Computed values

r2SCAN+rVV10 run on β-Si3N4(0001) with 6.0 NH2/nm² and 6.0 NH/nm², band of the torsion of NH2 bonded to Mo (one mode per cell) at the reacting site after the step N-MoCl4* + NH3 → N-MoCl3(NH2)* + HCl (earlier: MoCl5 binds at N-H and loses Cl as HCl; one surface proton had also moved), cell area 1.5 nm² (remark: such values missed their lab check in r2SCAN+rVV10; the product may have lower forms; less sure, as it couples to atoms that were held) finished: vibrational frequency in the harmonic approximation = 529 cm-1, harmonic frequency with H replaced by D = 380 cm-1
DFT-r2SCAN run on monoclinic HfO2 [P21/c, No. 14], Si_Hf-W_Hf, charge +2, C1 symmetry, local vibrational mode: the highest of 2, mainly a stretch of O-Si (remark: its lab check passed, but had no case like this) finished: vibrational frequency in the harmonic approximation = 951 cm-1, harmonic vibrational frequency with silicon-30 substituted for the defect's silicon-28 atom = 945 cm-1, harmonic frequency ω with an O atom 1.64 Å away from the defect's Si labeled as ¹⁸O instead of ¹⁶O = 913 cm-1
HSE06 at r2SCAN's lattice run on α-quartz SiO2, C_Si-K_i, charge 0, C1 symmetry, local vibrational mode: the highest of 3, mainly a stretch of O-C (remark: its lab check passed, but had no case like this) finished: vibrational frequency in the harmonic approximation = 1392 cm-1
DFT-r2SCAN run on bixbyite In2O3 [Ia-3, No. 206], Zn_In-H_i, charge 0, C1 symmetry, local vibrational mode: the highest of 3, mainly a stretch of O-H (remark: rough, as the stretch pulls hard on its neighbours) finished: vibrational frequency in the harmonic approximation = 2869 cm-1, ω_harm (defect H → D) = 2098 cm-1, harmonic frequency ω with an O atom 1.01 Å away from the defect's H labeled as ¹⁸O instead of ¹⁶O = 2858 cm-1